[optB88-vdW//rev-vdW-DF2] the reaction SiHCl3* → SiHCl2* + Cl* on Si-terminated Mo3Si(110) precovered with 8.9 Cl per nm², 1.35 nm² cell (remark: the same calculation in rev-vdW-DF2 missed its lab check on clean surfaces' barriers; the layer rearranges into a higher form than its reference, and a lower one may exist; the saddle has no imaginary mode on a rigid slab; the surface itself rearranges; DFT didn't follow the whole path; the saddle is mainly another motion than the bond's breaking): reverse activation barrier from the separately adsorbed products = 1.15 eV
[optB88-vdW//rev-vdW-DF2] reaction Co(acac)3* → Co(acac)2* + acac* on Si-terminated CoSi2(111) precovered with 4.0 Si per nm², 1.49 nm² cell, acac: acetylacetonate (remark: the same calculation in rev-vdW-DF2 missed its lab check on clean surfaces' barriers; the surface itself rearranges; DFT didn't follow the whole path): reverse activation barrier from the separately adsorbed products = 1.53 eV
[optB88-vdW//rev-vdW-DF2] SiH4* → SiH3* + H* on O-precovered, Si-terminated tetragonal WSi2(112) (14.5 O/nm²), supercell area of 1.24 nm² (remark: the same calculation in rev-vdW-DF2 missed its lab check on clean surfaces' barriers; the surface itself rearranges; the layer rearranges into a lower form than its reference; the layer has a lower arrangement that the search missed; the barrier may be too high, as the path starts above the reactants' lowest state; the layer rearranges into a higher form than its reference, and a lower one may exist; may include a further rebuilding of the surface): reverse activation barrier from the separately adsorbed products = 2.24 eV
[rev-vdW-DF2] SiH2I2* → SiH2I* + I* on Co-precovered Co/Si-terminated CoSi(100) (20.5 Co/nm²), supercell area of 1.17 nm² (remark: this method missed its lab check on clean surfaces' barriers; an adsorbed state may be short-lived; further bonds break past the saddle): reverse activation barrier from the separately adsorbed products = 2.64 eV